Relaxed structures from a DFT study of SiH3CH3 adsorbed on Si-terminated CoSi2(111) precovered with 5.4 CH3 per nm²

They can include metastable forms and reference structures, such as a clean host or a free molecule. Learned potentials proposed many of the starting structures, and made any amorphous part.

A slab (C7Co36H24Si73), relaxed in rev-vdW-DF2 with the first 54 atoms held:
140
Lattice="11.3475 0 0 -5.6737 9.8272 0 0 0 30" pbc="T T F"
Si 0 2.184 6
Si 3.783 2.184 6
Si 7.565 2.184 6
Si -1.891 5.46 6
Si 1.891 5.46 6
Si 5.674 5.46 6
Si -3.782 8.735 6
Si 0 8.735 6
Si 3.783 8.735 6
Co 1.891 1.092 6.772
Co 5.674 1.092 6.772
Co 9.456 1.092 6.772
Co 0 4.368 6.772
Co 3.783 4.368 6.772
Co 7.565 4.368 6.772
Co -1.891 7.643 6.772
Co 1.891 7.643 6.772
Co 5.674 7.643 6.772
Si 0 0 7.544
Si 3.783 0 7.544
Si 7.565 0 7.544
Si -1.891 3.276 7.544
Si 1.891 3.276 7.544
Si 5.674 3.276 7.544
Si -3.783 6.552 7.544
Si 0 6.552 7.544
Si 3.783 6.552 7.544
Si 1.891 1.092 9.088
Si 5.674 1.092 9.088
Si 9.456 1.092 9.088
Si 0 4.368 9.088
Si 3.783 4.368 9.088
Si 7.565 4.368 9.088
Si -1.891 7.643 9.088
Si 1.891 7.643 9.088
Si 5.674 7.643 9.088
Co 0 0 9.861
Co 3.783 0 9.861
Co 7.565 0 9.861
Co -1.891 3.276 9.861
Co 1.891 3.276 9.861
Co 5.674 3.276 9.861
Co -3.783 6.552 9.861
Co 0 6.552 9.861
Co 3.783 6.552 9.861
Si 0 2.184 10.633
Si 3.783 2.184 10.633
Si 7.565 2.184 10.633
Si -1.891 5.46 10.633
Si 1.891 5.46 10.633
Si 5.674 5.46 10.633
Si -3.782 8.735 10.633
Si 0 8.735 10.633
Si 3.783 8.735 10.633
Si 1.883 3.257 12.134
Si 0.02 6.549 12.131
Si 3.782 6.526 12.146
Si -1.897 9.807 12.134
Si 1.881 9.815 12.146
Si 5.649 9.795 12.138
Si 9.432 3.246 12.155
Si 5.669 3.257 12.152
Si 7.544 6.517 12.155
Co -1.894 5.44 12.913
Co -0.039 2.146 12.994
Co 3.748 2.151 13.017
Co 1.876 5.428 13.02
Co -3.82 8.696 12.991
Co -0.024 8.717 13.02
Co 3.753 8.704 13.039
Co 7.537 2.178 13.05
Co 5.668 5.419 13.052
Si 1.866 1.065 13.504
Si -0.012 4.35 13.511
Si -1.902 7.62 13.509
Si 5.657 1.071 13.554
Si 9.438 1.065 13.564
Si 3.767 4.347 13.552
Si 7.613 4.383 13.643
Si 1.872 7.622 13.554
Si 5.652 7.625 13.567
Si 0.691 2.541 15.243
Si -1.281 5.795 15.196
Si -3.114 9.127 15.244
Si 4.433 2.544 15.275
Si 8.231 2.531 15.289
Si 2.54 5.825 15.326
Si 6.32 5.839 15.291
Si 0.653 9.094 15.327
Si 4.452 9.107 15.335
Co 2.577 1.469 15.583
Co 0.644 4.735 15.626
Co -1.236 7.991 15.621
Co 2.57 8.021 15.638
Co 6.344 1.473 15.666
Co 10.154 1.489 15.666
Co 4.458 4.734 15.665
Co 6.377 8.024 15.671
Co 8.207 4.722 15.91
Si -1.203 3.637 16.501
Si 6.29 3.618 16.516
Si -3.109 6.942 16.503
Si 0.7 0.388 16.621
Si 4.44 0.369 16.623
Si 8.239 0.367 16.64
Si 2.553 3.638 16.621
Si 0.656 6.918 16.619
Si 4.447 6.926 16.642
C 0.666 0.343 18.52
C 4.412 0.33 18.522
C 8.251 0.441 18.536
C 2.498 3.617 18.518
C 4.492 6.845 18.54
C 0.544 6.878 18.514
H -0.216 6.141 18.819
H 1.677 0.171 18.915
H 5.431 0.215 18.916
H 9.257 0.224 18.922
H 0.276 1.288 18.928
H 3.999 1.268 18.918
H 7.965 1.452 18.864
H 1.798 2.847 18.871
H 3.498 3.405 18.927
H 2.16 4.586 18.907
H 3.852 6.029 18.904
H 5.524 6.644 18.868
H 0.247 7.861 18.903
H -1.873 9.316 18.881
H 5.698 9.348 18.866
H 1.508 6.603 18.966
H 4.15 7.786 18.995
H 1.876 9.541 18.971
H 6.039 3.448 19.144
H -2.388 4.2 19.635
H -3.3 5.717 19.563
C 8.228 4.82 20.175
Si 6.635 3.871 20.459
H -2.674 5.133 21.131
H 5.621 4.709 21.166
H 6.881 2.634 21.261

A slab (C7Co36H24Si73), relaxed in rev-vdW-DF2 with the first 54 atoms held:
140
Lattice="11.3475 0 0 -5.6737 9.8272 0 0 0 30" pbc="T T F"
Si 0 2.184 6
Si 3.783 2.184 6
Si 7.565 2.184 6
Si -1.891 5.46 6
Si 1.891 5.46 6
Si 5.674 5.46 6
Si -3.782 8.735 6
Si 0 8.735 6
Si 3.783 8.735 6
Co 1.891 1.092 6.772
Co 5.674 1.092 6.772
Co 9.456 1.092 6.772
Co 0 4.368 6.772
Co 3.783 4.368 6.772
Co 7.565 4.368 6.772
Co -1.891 7.643 6.772
Co 1.891 7.643 6.772
Co 5.674 7.643 6.772
Si 0 0 7.544
Si 3.783 0 7.544
Si 7.565 0 7.544
Si -1.891 3.276 7.544
Si 1.891 3.276 7.544
Si 5.674 3.276 7.544
Si -3.783 6.552 7.544
Si 0 6.552 7.544
Si 3.783 6.552 7.544
Si 1.891 1.092 9.088
Si 5.674 1.092 9.088
Si 9.456 1.092 9.088
Si 0 4.368 9.088
Si 3.783 4.368 9.088
Si 7.565 4.368 9.088
Si -1.891 7.643 9.088
Si 1.891 7.643 9.088
Si 5.674 7.643 9.088
Co 0 0 9.861
Co 3.783 0 9.861
Co 7.565 0 9.861
Co -1.891 3.276 9.861
Co 1.891 3.276 9.861
Co 5.674 3.276 9.861
Co -3.783 6.552 9.861
Co 0 6.552 9.861
Co 3.783 6.552 9.861
Si 0 2.184 10.633
Si 3.783 2.184 10.633
Si 7.565 2.184 10.633
Si -1.891 5.46 10.633
Si 1.891 5.46 10.633
Si 5.674 5.46 10.633
Si -3.782 8.735 10.633
Si 0 8.735 10.633
Si 3.783 8.735 10.633
Si 9.439 3.248 12.148
Si 1.886 3.258 12.14
Si 5.672 3.26 12.137
Si -0.002 6.537 12.134
Si 3.785 6.538 12.139
Si 7.554 6.528 12.149
Si -1.897 9.807 12.133
Si 1.891 9.814 12.136
Si 5.654 9.799 12.138
Co -0.028 2.152 13.001
Co 3.76 2.156 13.012
Co 7.541 2.164 13.04
Co -1.901 5.433 12.998
Co 1.875 5.436 13
Co 5.662 5.433 13.03
Co -3.809 8.709 13.008
Co -0.023 8.711 12.999
Co 3.763 8.713 13.044
Si 1.882 1.071 13.519
Si 5.667 1.066 13.525
Si 0.003 4.349 13.534
Si 3.779 4.356 13.531
Si -1.898 7.634 13.527
Si 1.876 7.633 13.526
Si 9.443 1.073 13.567
Si 7.565 4.359 13.58
Si 5.663 7.627 13.569
Si 0.7 2.537 15.215
Si -1.178 5.853 15.221
Si 4.518 2.558 15.258
Si 8.247 2.568 15.294
Si 6.343 5.834 15.296
Si 2.574 5.876 15.262
Si 0.689 9.12 15.3
Si 4.479 9.126 15.336
Si -3.089 9.151 15.254
Co 2.622 1.508 15.617
Co 6.391 1.482 15.602
Co 4.466 4.749 15.635
Co -1.195 8.033 15.627
Co 2.597 8.045 15.603
Co 10.169 1.503 15.67
Co 0.711 4.741 15.666
Co 8.288 4.774 15.725
Co 6.399 8.039 15.67
Si 2.597 3.656 16.429
Si -1.184 3.657 16.471
Si -3.076 6.956 16.459
Si 0.723 0.402 16.623
Si 4.502 0.399 16.617
Si 8.264 0.391 16.638
Si 6.371 3.66 16.64
Si 0.709 6.95 16.611
Si 4.477 6.949 16.628
C 0.737 0.419 18.519
C 4.46 0.368 18.517
C 8.275 0.379 18.537
C 6.335 3.705 18.535
C 0.606 6.816 18.501
C 4.441 6.885 18.528
H -0.255 6.182 18.766
H 1.725 0.113 18.892
H 9.296 0.211 18.907
H 5.478 0.274 18.92
H 4.013 1.294 18.906
H 7.927 1.345 18.929
H 0.511 1.431 18.887
H 5.487 3.125 18.93
H 7.272 3.299 18.943
H 6.241 4.746 18.874
H 3.894 5.989 18.858
H 1.521 6.346 18.893
H 5.466 6.836 18.925
H 3.945 7.773 18.943
H -1.807 9.338 18.87
H 1.953 9.411 18.931
H 5.665 9.546 18.921
H 0.474 7.799 18.975
H 2.687 3.693 19.112
H 0.695 3.628 20.481
Si 2.188 3.592 20.528
H 2.621 2.267 21.065
H 2.54 5.969 21.199
C 2.876 4.991 21.572
H 3.976 4.982 21.561
H 2.545 4.893 22.616

A slab (C7Co36H24Si73), relaxed in rev-vdW-DF2 with the first 54 atoms held:
140
Lattice="11.3475 0 0 -5.6737 9.8272 0 0 0 30" pbc="T T F"
Si 0 2.184 6
Si 3.783 2.184 6
Si 7.565 2.184 6
Si -1.891 5.46 6
Si 1.891 5.46 6
Si 5.674 5.46 6
Si -3.782 8.735 6
Si 0 8.735 6
Si 3.783 8.735 6
Co 1.891 1.092 6.772
Co 5.674 1.092 6.772
Co 9.456 1.092 6.772
Co 0 4.368 6.772
Co 3.783 4.368 6.772
Co 7.565 4.368 6.772
Co -1.891 7.643 6.772
Co 1.891 7.643 6.772
Co 5.674 7.643 6.772
Si 0 0 7.544
Si 3.783 0 7.544
Si 7.565 0 7.544
Si -1.891 3.276 7.544
Si 1.891 3.276 7.544
Si 5.674 3.276 7.544
Si -3.783 6.552 7.544
Si 0 6.552 7.544
Si 3.783 6.552 7.544
Si 1.891 1.092 9.088
Si 5.674 1.092 9.088
Si 9.456 1.092 9.088
Si 0 4.368 9.088
Si 3.783 4.368 9.088
Si 7.565 4.368 9.088
Si -1.891 7.643 9.088
Si 1.891 7.643 9.088
Si 5.674 7.643 9.088
Co 0 0 9.861
Co 3.783 0 9.861
Co 7.565 0 9.861
Co -1.891 3.276 9.861
Co 1.891 3.276 9.861
Co 5.674 3.276 9.861
Co -3.783 6.552 9.861
Co 0 6.552 9.861
Co 3.783 6.552 9.861
Si 0 2.184 10.633
Si 3.783 2.184 10.633
Si 7.565 2.184 10.633
Si -1.891 5.46 10.633
Si 1.891 5.46 10.633
Si 5.674 5.46 10.633
Si -3.782 8.735 10.633
Si 0 8.735 10.633
Si 3.783 8.735 10.633
Si 1.888 3.26 12.135
Si 5.673 3.261 12.136
Si 9.439 3.25 12.146
Si -0.005 6.532 12.141
Si 3.783 6.54 12.139
Si 7.546 6.526 12.137
Si -1.899 9.809 12.133
Si 1.89 9.811 12.137
Si 5.663 9.805 12.15
Co -0.017 2.166 13
Co 3.759 2.157 12.999
Co 7.546 2.154 13.034
Co -1.919 5.43 13.005
Co 1.874 5.438 13.001
Co 5.655 5.437 13.041
Co -3.803 8.704 13.014
Co -0.022 8.709 13.011
Co 3.764 8.718 13.027
Si 1.89 1.074 13.528
Si 5.656 1.081 13.523
Si 3.777 4.345 13.527
Si -0.003 4.361 13.536
Si -1.902 7.628 13.524
Si 1.89 7.63 13.536
Si 9.456 1.079 13.575
Si 7.55 4.349 13.558
Si 5.663 7.627 13.566
Si 0.713 2.581 15.224
Si -1.218 5.868 15.219
Si 4.473 2.57 15.299
Si 8.242 2.56 15.289
Si 2.608 5.823 15.264
Si 6.377 5.851 15.33
Si -3.059 9.11 15.258
Si 4.453 9.11 15.294
Si 0.702 9.155 15.258
Co 2.591 1.481 15.629
Co 6.376 1.49 15.599
Co 4.502 4.761 15.604
Co -1.156 8.043 15.627
Co 2.578 8.021 15.643
Co 10.179 1.498 15.718
Co 0.696 4.772 15.67
Co 8.291 4.758 15.653
Co 6.396 8.056 15.665
Si 0.713 0.389 16.458
Si -1.196 3.675 16.451
Si 0.698 6.946 16.451
Si 4.498 0.398 16.616
Si 8.254 0.396 16.636
Si 2.614 3.675 16.612
Si 6.377 3.665 16.633
Si -3.061 6.945 16.626
Si 4.492 6.938 16.63
C 4.376 0.314 18.507
C 8.238 0.371 18.532
C 6.402 3.615 18.534
C 2.506 3.658 18.505
C -3.032 6.871 18.522
C 4.461 6.992 18.525
H 1.722 2.948 18.812
H -2.267 9.701 18.783
H 9.224 0.06 18.904
H 8.018 1.375 18.923
H 5.945 2.686 18.9
H 7.442 3.652 18.893
H 2.238 4.657 18.88
H 7.623 6.098 18.885
H 5.306 6.434 18.95
H -2.015 6.613 18.859
H 3.522 6.57 18.913
H 4.542 8.035 18.862
H -0.496 9.514 18.924
H 1.807 9.493 18.909
H 4.429 1.314 18.958
H 3.458 3.348 18.96
H -1.474 3.716 19.017
H 5.852 4.463 18.965
H -3.322 7.835 18.964
H 0.369 1.645 20.191
Si -1.039 3.688 20.457
H 0.01 4.738 20.628
H 10.132 1.249 20.896
C -0.396 1.982 20.906
H -2.22 4.051 21.299
H 0.051 1.983 21.91

A slab (C7Co36H24Si73), relaxed in rev-vdW-DF2 with the first 54 atoms held:
140
Lattice="11.3475 0 0 -5.6737 9.8272 0 0 0 30" pbc="T T F"
Si 0 2.184 6
Si 3.783 2.184 6
Si 7.565 2.184 6
Si -1.891 5.46 6
Si 1.891 5.46 6
Si 5.674 5.46 6
Si -3.782 8.735 6
Si 0 8.735 6
Si 3.783 8.735 6
Co 1.891 1.092 6.772
Co 5.674 1.092 6.772
Co 9.456 1.092 6.772
Co 0 4.368 6.772
Co 3.783 4.368 6.772
Co 7.565 4.368 6.772
Co -1.891 7.643 6.772
Co 1.891 7.643 6.772
Co 5.674 7.643 6.772
Si 0 0 7.544
Si 3.783 0 7.544
Si 7.565 0 7.544
Si -1.891 3.276 7.544
Si 1.891 3.276 7.544
Si 5.674 3.276 7.544
Si -3.783 6.552 7.544
Si 0 6.552 7.544
Si 3.783 6.552 7.544
Si 1.891 1.092 9.088
Si 5.674 1.092 9.088
Si 9.456 1.092 9.088
Si 0 4.368 9.088
Si 3.783 4.368 9.088
Si 7.565 4.368 9.088
Si -1.891 7.643 9.088
Si 1.891 7.643 9.088
Si 5.674 7.643 9.088
Co 0 0 9.861
Co 3.783 0 9.861
Co 7.565 0 9.861
Co -1.891 3.276 9.861
Co 1.891 3.276 9.861
Co 5.674 3.276 9.861
Co -3.783 6.552 9.861
Co 0 6.552 9.861
Co 3.783 6.552 9.861
Si 0 2.184 10.633
Si 3.783 2.184 10.633
Si 7.565 2.184 10.633
Si -1.891 5.46 10.633
Si 1.891 5.46 10.633
Si 5.674 5.46 10.633
Si -3.782 8.735 10.633
Si 0 8.735 10.633
Si 3.783 8.735 10.633
Si 1.883 3.257 12.134
Si 0.02 6.548 12.131
Si 3.782 6.525 12.146
Si -1.897 9.806 12.134
Si 1.881 9.815 12.146
Si 5.648 9.795 12.138
Si 9.432 3.246 12.155
Si 5.67 3.257 12.152
Si 7.544 6.517 12.155
Co -1.894 5.44 12.913
Co -0.04 2.146 12.994
Co 3.748 2.15 13.017
Co 1.876 5.428 13.02
Co -3.82 8.696 12.991
Co -0.024 8.717 13.02
Co 3.753 8.703 13.039
Co 7.537 2.177 13.05
Co 5.668 5.418 13.051
Si 1.866 1.064 13.504
Si -0.012 4.35 13.511
Si -1.902 7.62 13.509
Si 5.657 1.071 13.553
Si 9.438 1.064 13.564
Si 3.767 4.346 13.552
Si 7.613 4.382 13.643
Si 1.872 7.621 13.554
Si 5.652 7.625 13.566
Si 0.691 2.54 15.243
Si -1.281 5.795 15.196
Si -3.115 9.127 15.244
Si 4.433 2.543 15.275
Si 8.231 2.53 15.289
Si 2.54 5.824 15.326
Si 6.32 5.839 15.29
Si 0.653 9.093 15.327
Si 4.451 9.106 15.336
Co 2.576 1.469 15.582
Co 0.644 4.734 15.626
Co -1.236 7.99 15.621
Co 2.57 8.019 15.638
Co 6.344 1.472 15.666
Co 10.153 1.488 15.666
Co 4.458 4.734 15.665
Co 6.377 8.024 15.671
Co 8.207 4.722 15.91
Si -1.203 3.637 16.5
Si 6.29 3.617 16.515
Si -3.11 6.941 16.504
Si 0.7 0.387 16.621
Si 4.44 0.369 16.623
Si 8.239 0.366 16.64
Si 2.552 3.637 16.621
Si 0.655 6.917 16.618
Si 4.447 6.925 16.642
C 0.666 0.343 18.52
C 4.414 0.331 18.522
C 8.248 0.433 18.537
C 2.499 3.615 18.518
C 4.493 6.842 18.54
C 0.54 6.877 18.513
H -0.225 6.144 18.816
H 1.678 0.171 18.914
H 5.433 0.214 18.916
H 9.256 0.227 18.923
H 0.275 1.287 18.928
H 4.002 1.27 18.918
H 7.948 1.439 18.868
H 1.799 2.845 18.871
H 3.499 3.403 18.926
H 2.161 4.585 18.908
H 3.846 6.031 18.903
H 5.523 6.632 18.867
H 0.246 7.861 18.902
H -1.873 9.317 18.882
H 5.699 9.347 18.866
H 1.501 6.597 18.968
H 4.158 7.785 18.996
H 1.882 9.523 18.968
H 6.031 3.442 19.142
H -3.196 5.603 19.544
H 8.986 4.044 19.649
C 8.282 4.709 20.172
Si 6.64 3.849 20.456
H 5.668 4.748 21.148
H -2.612 5.014 21.127
H 6.813 2.61 21.274

A slab (C7Co36H24Si73), relaxed in rev-vdW-DF2 with the first 54 atoms held:
140
Lattice="11.3475 0 0 -5.6737 9.8272 0 0 0 30" pbc="T T F"
Si 0 2.184 6
Si 3.783 2.184 6
Si 7.565 2.184 6
Si -1.891 5.46 6
Si 1.891 5.46 6
Si 5.674 5.46 6
Si -3.782 8.735 6
Si 0 8.735 6
Si 3.783 8.735 6
Co 1.891 1.092 6.772
Co 5.674 1.092 6.772
Co 9.456 1.092 6.772
Co 0 4.368 6.772
Co 3.783 4.368 6.772
Co 7.565 4.368 6.772
Co -1.891 7.643 6.772
Co 1.891 7.643 6.772
Co 5.674 7.643 6.772
Si 0 0 7.544
Si 3.783 0 7.544
Si 7.565 0 7.544
Si -1.891 3.276 7.544
Si 1.891 3.276 7.544
Si 5.674 3.276 7.544
Si -3.783 6.552 7.544
Si 0 6.552 7.544
Si 3.783 6.552 7.544
Si 1.891 1.092 9.088
Si 5.674 1.092 9.088
Si 9.456 1.092 9.088
Si 0 4.368 9.088
Si 3.783 4.368 9.088
Si 7.565 4.368 9.088
Si -1.891 7.643 9.088
Si 1.891 7.643 9.088
Si 5.674 7.643 9.088
Co 0 0 9.861
Co 3.783 0 9.861
Co 7.565 0 9.861
Co -1.891 3.276 9.861
Co 1.891 3.276 9.861
Co 5.674 3.276 9.861
Co -3.783 6.552 9.861
Co 0 6.552 9.861
Co 3.783 6.552 9.861
Si 0 2.184 10.633
Si 3.783 2.184 10.633
Si 7.565 2.184 10.633
Si -1.891 5.46 10.633
Si 1.891 5.46 10.633
Si 5.674 5.46 10.633
Si -3.782 8.735 10.633
Si 0 8.735 10.633
Si 3.783 8.735 10.633
Si 9.44 3.249 12.148
Si 1.885 3.258 12.141
Si 5.671 3.259 12.137
Si -0.002 6.537 12.134
Si 3.785 6.538 12.139
Si 7.554 6.527 12.149
Si -1.898 9.807 12.132
Si 1.89 9.815 12.136
Si 5.653 9.8 12.137
Co -0.028 2.153 13.003
Co 3.76 2.156 13.012
Co 7.542 2.164 13.04
Co -1.901 5.433 12.999
Co 1.876 5.436 13
Co 5.661 5.431 13.028
Co -3.811 8.709 13.005
Co -0.024 8.711 12.998
Co 3.762 8.714 13.043
Si 1.881 1.071 13.518
Si 5.666 1.066 13.525
Si 0.004 4.351 13.539
Si 3.778 4.355 13.533
Si -1.899 7.634 13.525
Si 1.876 7.634 13.526
Si 9.444 1.073 13.567
Si 7.565 4.358 13.58
Si 5.662 7.625 13.566
Si 0.701 2.54 15.218
Si -1.18 5.856 15.223
Si 4.516 2.556 15.259
Si 8.249 2.566 15.294
Si 6.34 5.828 15.295
Si 2.572 5.876 15.264
Si -3.094 9.15 15.251
Si 0.686 9.122 15.299
Si 4.478 9.124 15.334
Co 2.62 1.506 15.615
Co 6.391 1.483 15.602
Co 4.461 4.746 15.639
Co -1.199 8.037 15.625
Co 2.594 8.047 15.602
Co 10.172 1.501 15.67
Co 0.708 4.744 15.677
Co 8.288 4.772 15.725
Co 6.396 8.032 15.665
Si 2.595 3.654 16.437
Si -1.186 3.655 16.472
Si -3.079 6.955 16.457
Si 0.723 0.393 16.615
Si 4.5 0.401 16.619
Si 8.264 0.391 16.637
Si 6.371 3.658 16.642
Si 4.473 6.947 16.631
Si 0.707 6.957 16.611
C 0.762 0.363 18.508
C 4.455 0.39 18.52
C 8.29 0.401 18.536
C 6.33 3.711 18.536
C 0.58 6.877 18.5
C 4.426 6.885 18.53
H -0.327 6.312 18.767
H 9.305 0.187 18.899
H 5.476 0.354 18.927
H 3.961 1.298 18.895
H 0.626 1.382 18.897
H 7.997 1.39 18.916
H 5.473 3.147 18.932
H 6.25 4.755 18.869
H 3.862 6.001 18.865
H 1.456 6.369 18.93
H 5.448 6.822 18.934
H 3.942 7.782 18.939
H 0.498 7.881 18.939
H -1.768 9.336 18.886
H 5.643 9.543 18.907
H -3.945 9.799 18.855
H 7.26 3.294 18.95
H 1.934 9.473 18.951
H 2.386 3.317 19.249
H -0.449 4.138 19.689
H -0.426 2.581 20.549
C -0.055 3.616 20.573
Si 1.823 3.667 20.596
H 2.316 5.035 20.942
H -0.466 4.102 21.47
H 2.376 2.701 21.593

A slab (C7Co36H24Si73), relaxed in rev-vdW-DF2 with the first 54 atoms held:
140
Lattice="11.3475 0 0 -5.6737 9.8272 0 0 0 30" pbc="T T F"
Si 0 2.184 6
Si 3.783 2.184 6
Si 7.565 2.184 6
Si -1.891 5.46 6
Si 1.891 5.46 6
Si 5.674 5.46 6
Si -3.782 8.735 6
Si 0 8.735 6
Si 3.783 8.735 6
Co 1.891 1.092 6.772
Co 5.674 1.092 6.772
Co 9.456 1.092 6.772
Co 0 4.368 6.772
Co 3.783 4.368 6.772
Co 7.565 4.368 6.772
Co -1.891 7.643 6.772
Co 1.891 7.643 6.772
Co 5.674 7.643 6.772
Si 0 0 7.544
Si 3.783 0 7.544
Si 7.565 0 7.544
Si -1.891 3.276 7.544
Si 1.891 3.276 7.544
Si 5.674 3.276 7.544
Si -3.783 6.552 7.544
Si 0 6.552 7.544
Si 3.783 6.552 7.544
Si 1.891 1.092 9.088
Si 5.674 1.092 9.088
Si 9.456 1.092 9.088
Si 0 4.368 9.088
Si 3.783 4.368 9.088
Si 7.565 4.368 9.088
Si -1.891 7.643 9.088
Si 1.891 7.643 9.088
Si 5.674 7.643 9.088
Co 0 0 9.861
Co 3.783 0 9.861
Co 7.565 0 9.861
Co -1.891 3.276 9.861
Co 1.891 3.276 9.861
Co 5.674 3.276 9.861
Co -3.783 6.552 9.861
Co 0 6.552 9.861
Co 3.783 6.552 9.861
Si 0 2.184 10.633
Si 3.783 2.184 10.633
Si 7.565 2.184 10.633
Si -1.891 5.46 10.633
Si 1.891 5.46 10.633
Si 5.674 5.46 10.633
Si -3.782 8.735 10.633
Si 0 8.735 10.633
Si 3.783 8.735 10.633
Si 1.875 3.25 12.148
Si 5.686 3.269 12.134
Si 9.45 3.255 12.142
Si -0.02 6.523 12.135
Si 3.78 6.535 12.133
Si 7.556 6.534 12.142
Si -1.908 9.801 12.149
Si 1.888 9.811 12.133
Si 5.665 9.807 12.148
Co -0.013 2.153 13.032
Co 3.773 2.162 12.959
Co 7.551 2.156 13.022
Co -1.917 5.43 13.035
Co 1.86 5.428 12.997
Co 5.652 5.443 13.021
Co -3.807 8.719 13.031
Co -0.031 8.701 12.998
Co 3.755 8.707 13.022
Si 5.671 1.074 13.514
Si 3.775 4.355 13.514
Si 1.874 7.621 13.504
Si 1.909 1.09 13.591
Si 9.444 1.077 13.555
Si 7.55 4.35 13.554
Si -0.017 4.356 13.556
Si -1.903 7.617 13.552
Si 5.662 7.624 13.555
Si 4.463 2.561 15.208
Si 2.58 5.871 15.244
Si 0.719 9.103 15.241
Si 0.667 2.583 15.262
Si 8.245 2.567 15.324
Si -1.202 5.843 15.328
Si 6.354 5.839 15.325
Si -3.092 9.091 15.258
Si 4.458 9.113 15.272
Co 6.358 1.469 15.621
Co 4.464 4.744 15.62
Co 8.266 4.761 15.631
Co 2.602 8.037 15.58
Co -1.171 8.052 15.648
Co 10.162 1.477 15.663
Co 0.725 4.764 15.657
Co 6.371 8.044 15.664
Co 2.582 1.475 15.788
Si 0.664 0.371 16.488
Si 4.494 0.375 16.451
Si 2.587 3.679 16.466
Si 8.259 0.377 16.624
Si -1.198 3.669 16.64
Si 6.367 3.664 16.618
Si -3.08 6.938 16.636
Si 4.467 6.942 16.625
Si 0.72 6.952 16.619
C 8.216 0.357 18.522
C -1.164 3.598 18.537
C 6.234 3.613 18.511
C 0.684 6.917 18.517
C 4.446 6.903 18.523
C -3.086 7.012 18.535
H 5.467 2.878 18.801
H 9.222 0.163 18.925
H 7.864 1.322 18.911
H 9.539 2.784 18.899
H -0.135 3.398 18.874
H 5.936 4.595 18.904
H 0.032 6.106 18.867
H 3.817 6.075 18.885
H 1.693 6.733 18.914
H 5.464 6.763 18.912
H -2.07 6.864 18.927
H 4.057 7.85 18.923
H 0.307 7.87 18.92
H -3.447 7.999 18.862
H 1.858 9.404 18.882
H 7.191 3.33 18.973
H -1.511 4.542 18.982
H 7.61 6.234 18.959
H 4.199 0.381 19.248
H 1.158 0.702 19.449
H 2.331 2.819 19.526
Si 2.185 1.492 20.204
C 3.824 0.579 20.266
H 4.583 1.17 20.8
H -1.957 9.44 20.779
H 1.668 1.725 21.587
